Task: estimate the r²SCAN result for FeTa14W (space group Cmmm).
Answer: mean Ta Bader volume 17.4 Å³, mean W Bader volume 20.1 Å³ and mean Fe Bader volume 15.3 Å³

Q: What does r2SCAN+rVV10 give for F2MnN2 (space group C2/m)?
A: The mean Mn Bader volume is 10.4 Å³, the mean N Bader volume is 16.3 Å³ and the mean F Bader volume is 14.7 Å³.

Task: estimate the r²SCAN result for Al5IrLaPt (space group Imm2).
Answer: mean La Bader volume 22.7 Å³, mean Ir Bader volume 38.8 Å³, mean Pt Bader volume 37.3 Å³ and mean Al Bader volume 10.1 Å³

Task: estimate the r²SCAN result for IrLaSn5 (space group P4/mmm).
Answer: mean La Bader volume 22.2 Å³, mean Ir Bader volume 23.8 Å³ and mean Sn Bader volume 25.6 Å³

Q: What does r²SCAN give for Dion–Jacobson NdO7RbTa2 (space group P4/mmm)?
A: The mean Rb Bader volume is 27.8 Å³, the mean Nd Bader volume is 15.8 Å³, the mean Ta Bader volume is 9.4 Å³ and the mean O Bader volume is 14.9 Å³.

Q: What does r²SCAN give for CaNiSn2 (space group Cmcm)?
A: The mean Ca Bader volume is 14.4 Å³, the mean Ni Bader volume is 17.3 Å³ and the mean Sn Bader volume is 27.5 Å³.

Q: What does r2SCAN+rVV10 give for HfPu3S8Tl3 (space group R-3m)?
A: The mean Tl Bader volume is 30.8 Å³, the mean Pu Bader volume is 20.5 Å³, the mean Hf Bader volume is 12.6 Å³ and the mean S Bader volume is 29.4 Å³.

Task: estimate the r²SCAN result for Na4O5Pa (space group I4/m).
Answer: mean Na Bader volume 8.1 Å³, mean Pa Bader volume 15.7 Å³ and mean O Bader volume 16.9 Å³